crystal, space group, theory, remark, net moment [μB/atom]
BaAl2Si2, I4/mmm, r2SCAN meta-GGA, -, 0.00
CaIr2Ge2, I4/mmm, r2SCAN meta-GGA, -, 0.00
Li2ZnF4, I-42m, rev-vdW-DF2, -, 0.00
delafossite AuAlO2, R-3m, vdW-DF-cx, -, 0.00
Rb2InCrBr6, P-1, r2SCAN meta-GGA, -, 0.00
YTeCl, Pmmn, HSE06+D3, -, 0.00
ZnZrNb2O8, P2, r2SCAN+rVV10, -, 0.00
NaCa4TlN2, P-6m2, r2SCAN+rVV10, -, 0.00
Na2NbO2N, Cmc21, r2SCAN+rVV10, -, 0.00
CsBiCdCl6, P312, r2SCAN+rVV10, -, 0.00
TiReB, P-62m, r2SCAN meta-GGA, -, 0.00
W9Al2Si, P-3c1, r2SCAN meta-GGA, -, 0.00
Na2LiAlF6, P-1, r2SCAN+rVV10, -, 0.00
SrCaAu2, Fm-3m, r2SCAN meta-GGA, -, 0.00
LiCaN, P4/nmm, r2SCAN meta-GGA, -, 0.00
Mg2Hg2Al, I4mm, r2SCAN meta-GGA, -, 0.00
Mg3NiPd2Sn3, I-4m2, r2SCAN meta-GGA, -, 0.00
Mg2RhH6, Fm-3m, r2SCAN+rVV10, -, 0.00
Sr3CaAg2O6, Cm, r2SCAN+rVV10, the magnetic order is undecided, 0.00
LaLuF6, P-6, r2SCAN meta-GGA, -, 0.00
Al2SbAs, R3m, optB86b-vdW, -, 0.00
Na2AlRhO4, C2/m, r2SCAN+rVV10, -, 0.00
Ca2SF2, P-3m1, r2SCAN meta-GGA, -, 0.00
NaLi2Sb, Fm-3m, HSE06 hybrid DFT, -, 0.00